Ta₃TiMo₅ (Cm)
functional: EAM (force field)
shear modulus (VRH average): 91.21 GPa
VRH Young's modulus: 239.8 GPa
maximum zone-centre vibrational frequency of the computational cell: 268.5 cm-1
Ti₄Mo₅–Ta₄Mo₅ mixing energy (Fmmm endmembers as reference): 20.83 meV per atom
Poisson's ratio (Voigt–Reuss–Hill average): 0.315
polycrystalline longitudinal sound velocity: 5.307 km/s

B1 AlN, Ge_N, sublattice concentration 1/27
functional: DFT (r2SCAN)
calculated largest Eg near the Fermi energy: 2.957 eV
calculated HOMO-LUMO gap: 0.000 eV
measured: undoped AlN (2H, P63mc): band gap = 6.2 eV (300 K)

Al2O3 (P63/mmc), (10-10) surface, 10.5 Å film
functional: DFT-PBEsol
CBM depth below vacuum: 3.58 eV
measured: Al2O3 (phase not stated): electron affinity = 1.35 eV

TiSnS₂Se₂ (P-3m1), neutral V_Ti, 54-atom simulation cell
functional: r²SCAN+D3(BJ)
calculated largest Eg near the Fermi energy: 0.586 eV
calculated HOMO-LUMO gap: 0.000 eV

monoclinic Ga₂S₃
functional: HSE03
calculated energy band gap: 2.76 eV
measured: band gap = 2.8 eV

delta-Cr, (001) face, 6.2 Å thin film
functional: hybrid DFT (HSE06)
work function Φ: 4.94 eV
measured: Cr (Im-3m): work function = 4.6 eV (average value)

RuIr (I4₁/amd), (110) face, 6.7 Å thin film
functional: MS-PBEl
DOS near EF (about ±0.2 eV): 1.326 states/eV per atom

YbFeGe (C2/m), (010) face, 8.2 Å thin film
functional: DFT (r2SCAN)
remark: doubtful
work function Φ: 3.71 eV

NbTi₂Te₂Se₄ (C2/m)
functional: optB88-vdW
remark: doubtful: it includes the strain energy of another functional's geometry
heat of formation: -0.94 eV atom⁻¹

KRbMnF5 (Pmmm)
functional: CHGNet 0.3.0 (machine-learned potential)
maximum zone-centre vibrational frequency of the computational cell: 432.4 cm-1

Zn₅STe₄ (Imm2)
functional: DFT (r2SCAN)
average volume per atom: 26.6 Å3/atom

Hf₃Mo₂Pd (Cmmm), (010) face, 13.7 Å thin film
functional: DFT (r2SCAN)
DOS near EF (about ±0.2 eV): 0.927 states/eV per atom

Na6P2SbSe7 (Cm), middle pair
functional: SOGGA11
remark: doubtful: it includes the strain energy of another functional's geometry
pair interaction energy E_int (negative values indicate attraction): -0.161 eV

TeO₃, Cl_O in a sheet, sublattice concentration 1/24
functional: SevenNet-0 (machine-learned potential)
substitution energy E_sub: 1.02 eV

Pt₂Zn₄AlSi (P-6m2), (11-20) face, 10.4 Å thin film
functional: hybrid DFT (HSE06)
calculated energy band gap: 0.00 eV

Sr₂Pt₂Sb₃As (Amm2)
functional: DFT-PBEsol
DOS near EF (about ±0.4 eV): 0.363 states/eV per atom

Sr₂AuCu (P2₁/m)
functional: DFT-PBEsol
heat of formation: -0.39 eV atom⁻¹

Mn3Al10 (P63/mmc), Co substituting for Mn, 1 in 6
functional: r²SCAN+rVV10
DOS near EF (about ±0.4 eV): 0.380 states/eV per atom
spin polarization near the Fermi level: -15.53 %
net spin magnetization integrated over the cell: 9.393 μB
maximum spin magnetic moment on a single atom: 2.183 μB

CaMnRuSi₂ (I-4m2)
functional: PBEsol+DMFT
largest persistent d-electron local moment in the paramagnet: 2.566 μB
largest instantaneous d-shell moment m_inst: 2.963 μB

Nb₆Co₂BiSb (Pm)
functional: PET-OMat-S (machine-learned potential)
bulk modulus K: 136 GPa

CoPdP (P4/nmm), Mn_Co, sublattice concentration 1/8
functional: PBEsol+DMFT
largest persistent d-electron local moment in the paramagnet: 0.441 μB
largest instantaneous d-shell moment m_inst: 1.901 μB

Pd₆AuSb₂ (C2/m), neutral V_Au, pure-element reservoirs, 36-atom supercell
functional: PET-OMat-S (machine-learned potential)
E_form: 0.26 eV

LiVSe₂ (R3m)
functional: DFT (LDA)
hole conductivity effective mass (directional harmonic mean): 1.274 m_0

IrNi₅ (Amm2), (010) face, 6.4 Å thin film
functional: DFT (LDA)
calculated energy band gap: 0.00 eV